DFT results

When the (10-10) face of ZrCoC (space group P-62m, no. 189) (5.1 Å thick film) is calculated with r2SCAN+rVV10, the net moment is 0.32 μB/atom.